Calculated properties

Q: What does r2SCAN on r2SCAN+rVV10 geometries give for a C atom (in CO; bonded to O, and to 2 Ru and Al of the surface) of reacted Mo(CO)6 (split into C5MoO5 (on Al and Ru) and CO (on Al and Ru)) on clean (110)-oriented RuAl surface (coverage 1.00 per nm²) (remark: other products may be lower)?
A: The Bader charge on C in the ground state is 0.53 e, the net Bader charge of the core-ionized carbon atom, core-hole charge included is -0.12 e and the adsorbate Bader electron gain in the core-hole state (overstates charge transfer) is 1.11.

Task: estimate the r2SCAN-D4//ωB97X-D3(BJ) result for neutral loss of CH on electron ionization of gaseous C2HF (products: CF⁺ + CH + 2 e⁻) (parent molecule: fluoroacetylene).
Answer: thermochemical reaction threshold ΔE(0 K) 17.03 eV

Task: estimate the rev-vdW-DF2//r2SCAN+rVV10 result for the reaction O-H* + MoO2Cl2 → O-MoOCl2(OH)* on amorphous HfO2 with 6.7 OH per 100 Å² of surface (1.19 nm² cell) (remark: not checked against measurements; one patch of a glass that a learned potential made).
Answer: energy of the adsorbed products relative to the separated reactants -1.26 eV

Q: What does r2SCAN give for off-center H on Si's site in CoSi in P213 (remark: it's magnetic in only some functionals)?
A: The relaxation volume in a 216-site supercell is -0.8 Å3, the minimum interatomic distance between the defect atom and Co is 1.70 angstrom, the off-centre displacement of the H defect atom from its site is 1.05 angstrom and the Bader charge of the H defect atom is -0.21 e.

Task: estimate the HSE06 result for an N vacancy in a stack of amorphous SiO2 between TiN(001) electrodes with 1.7 more O per nm² (4.2 Å inside the electrode from interface 1, at a site bonded to 6 Ti, 8.6×10¹³ per cm²) (remark: one site in one model; not checked against measurements).
Answer: formation energy with EF at the electrode Fermi level, relative to N2 molecules 2.74 eV

Q: What does r2SCAN+rVV10 give for OH on Mo(110) bearing a (2×1) half layer of O at threefold sites (coverage 0.89 per nm², intact) (remark: not checked against measurements)?
A: The adsorption energy, negative when adsorption is favourable is -4.28 eV.

Q: What does scalar-relativistic r2SCAN give for an isolated pair of neutral Xe and Hg atoms (lowest electronic state found, relative to the separate atoms) (remark: not checked against measurements)?
A: The energy relative to the separated atoms at R = 0.9 Å is 584.4 eV, the energy relative to the separated atoms at R = 1 Å is 371.8 eV, the energy relative to the separated atoms at R = 1.1 Å is 239.2 eV, the energy relative to the separated atoms at R = 1.2 Å is 156.3 eV, the energy relative to the separated atoms at R = 1.3 Å is 103.9 eV and the energy relative to the separated atoms at R = 1.4 Å is 70.18 eV.

Task: estimate the r2SCAN result for interstitial H in amorphous In-Ga-Zn oxide (In:Ga:Zn = 3:2:1) (32 sampled sites that can trap electrons, Fermi level at the conduction band minimum) (remark: a learned potential made the glass).
Answer: share of sites most stable in charge state +1 100 %

Task: estimate the r2SCAN+rVV10 result for a slab model of the monoclinic Hf0.5Zr0.5O2 (111) surface (P21/c, free-standing, 8 cation layers) (Hf and Zr in alternate planes, in-plane lattice relaxed, with areas as cut, bare) (remark: not checked against measurements).
Answer: ECN of cation layer 7 from the higher-vacuum-level face 6.7 and ECN of cation layer 8 from the higher-vacuum-level face 5.6

Q: What does optB88-vdW//rev-vdW-DF2 give for the step in which adsorbed Al(CH3)2Cl and adsorbed TaBr5 react to give adsorbed Al(CH3)2BrCl and adsorbed TaBr4 on Al-terminated Al3Ta(110) (remark: this method puts whole depositions too far uphill)?
A: The ΔE_rxn (species adsorbed separately) is -1.02 eV.

Task: estimate the scalar-relativistic r2SCAN result for an isolated neutral Mg–K atom pair (lowest electronic state found, classical scattering by the repulsive part of the potential, K striking Mg at rest, by laboratory energy) (remark: not checked against measurements).
Answer: nuclear stopping cross-section Sn(E) at E = 261 eV 397 eV Å², nuclear stopping cross-section Sn(E) at E = 783 eV 594 eV Å², nuclear stopping cross-section Sn(E) at E = 2609 eV 883 eV Å² and nuclear stopping cross-section Sn(E) at E = 7826 eV 1100 eV Å²

Task: estimate the ωB97M-V//ωB97X-D3(BJ) result for gaseous MoH2Cl3 (name: trichlorodihydridomolybdenum).
Answer: Mo 4d AO contribution to the excess-electron MO (optimized anion) 70 %, Cl 3p AO contribution to the excess-electron MO (optimized anion) 24 % and r_rms of the extra electron's orbital in the relaxed anion 1.6 angstrom

Task: estimate the ωB97M-V//PBE0-D3(BJ) result for the gas-phase reaction MoF6 + H2 → MoHF5 + HF (remark: not checked against measurements).
Answer: enthalpy change of the reaction at 298 K 104.7 kJ mol⁻¹, Gibbs free energy of reaction at 298 K and 1 bar 91 kJ mol⁻¹, Gibbs free energy of reaction at 500 K and 1 bar 83 kJ mol⁻¹ and Gibbs free energy of reaction at 700 K and 1 bar 75 kJ mol⁻¹

Q: What does PBE0-D3(BJ) give for gaseous SeMe(NHMe)?
A: The dipole moment μ is 2.09 D, the HOMO energy, E_HOMO is -6.21 eV, the computed E_gap (HOMO-LUMO) is 5.94 eV, the zero-point vibrational energy is 240.8 kJ mol⁻¹, the standard-state entropy at 298 K is 337 J/(mol K) and the harmonic wavenumber of the most intense infrared absorption is 559 cm^-1.

Q: What does ωB97M-V//ωB97X-D3(BJ) give for the ion-pair process e⁻ + FeCl(CO)2 → [FeCl(CO)]⁻ + [CO]⁺ + e⁻ (gas phase) (remark: not checked against measurements; unsure, as CCSD(T) disagrees; a ground state's spin is unsure; spin-contaminated)?
A: The thermochemical reaction threshold ΔE(0 K) is 13.55 eV.

Q: What does r2SCAN ΔSCF give for Mg on Zn's site next to interstitial H in wurtzite ZnO in P63mc (charge +1, atom: O with 1 H at 0.97 Å, 1 Mg at 2.00 Å and 2 Zn at 2.06 to 2.07 Å, 1.0 Å from the defect) (remark: such values missed their lab check)?
A: The O 1s core-electron binding energy shift (ΔCEBE) relative to the pristine lattice is 2.44 eV, the initial-state contribution to the O 1s core-level shift relative to the perfect crystal is 1.56 eV and the ΔEB(O 1s) due to final-state effects (vs. the pristine host) is 0.88 eV.